First-principles data

orthorhombic Ca2Al2S5 (Ima2, No. 46) | DFT (PBEsol) | E_form: -1.54 eV/atom
tetragonal Mg2ZnN2 (I4/mmm, No. 139) | DFT (PBEsol) | E_form: -0.55 eV/atom
tetragonal Pb2CdS2Se (I4/mmm, No. 139) | PET-MAD-S 1.6 (machine-learned potential) | E_form: -0.68 eV/atom
ScGe2SbTe5 (Cm) | HSE06 hybrid DFT | E_form: -0.42 eV/atom